Crystal  Space group  System  Theory  Result  experimental value
Sn5SiO4(PO4)2  Iba2  -  HSE  calculated least direct gap 4.33 eV  -
orthorhombic LiCaCd  Imm2, orthorhombic  -  GGA-PBEsol  density 3.55 g/cm³; states at Fermi level 0.70 per eV per atom  -
rhombohedral K$_3$SbSe$_3$S  R3c, rhombohedral  -  r²SCAN  volume 32.0 Å³ per atom  -
triclinic Hg$_3$Ge$_3$Si$_5$O$_{17}$  P1, triclinic  -  r²SCAN  density 4.15 g/cm³; cohesive energy 5.19 eV/atom  -
trigonal Mg$_2$Zr$_2$S$_5$  P$\bar{3}$m1, trigonal  wavelength: 633, thickness: 10  PBE, from the optical spectrum  plasma energy of the free electrons 2.77 eV  -
tetragonal Ti$_5$Tc$_2$Zn  P4/mmm, tetragonal  -  r²SCAN  density 6.65 g/cm³; energy above competing phases 31 meV/atom; cohesive energy 5.04 eV/atom; states at Fermi level 0.91 per eV per atom  -
tetragonal barium squarate (BaC$_4$O$_4$)  I4/mcm, tetragonal  -  DD-r2SCANH with spin-orbit coupling  calculated band gap 5.74 eV  -
orthorhombic BaAgInBi  Cmcm, orthorhombic  -  r²SCAN  formation energy -0.53 eV per atom  -
cubic RaPt$_2$  Fd$\bar{3}$m, cubic  -  r²SCAN  formation energy -0.69 eV per atom  -
Ti2Rh6B  Fm-3m  -  GGA-PBEsol  resistivity at 300 K 16.0 μΩ cm  -
RbGaBr4  Pnma  -  r2SCAN+rVV10  formation energy -1.36 eV per atom  -
orthorhombic sodium metasilicate (Na$_2$SiO$_3$)  Cmc2$_1$, orthorhombic  spin-restricted  r²SCAN  density 2.65 g/cm³; cohesive energy 5.11 eV/atom  Na2SiO3 (Cmc21): density = 2.614 g/cm³
tetragonal LiZnGe  P4/nmm, tetragonal  -  r2SCAN+rVV10  net magnetic moment 0.00 μB per atom  -
tetragonal BTO  P4mm, tetragonal  -  r2SCAN+rVV10  calculated band gap 2.23 eV  band gap = 3.2 eV (tetragonal, approximate)
orthorhombic BaHfSe$_3$  Pnma, orthorhombic  -  r2SCAN+rVV10  hole mass in the heaviest direction 0.65 mₑ; holes' distance to the next band at their edge 0.01 eV; electrons' least distance to the next band, among the states near their edge 0.03 eV; holes' least distance to the next band, among the states near their edge 0.00 eV; distance from the electrons' edge to the other spin's 0.00 eV; distance from the holes' edge to the other spin's 0.00 eV  -
BaPd2S4  P21/m  -  r2SCAN+rVV10  formation energy -1.01 eV per atom  -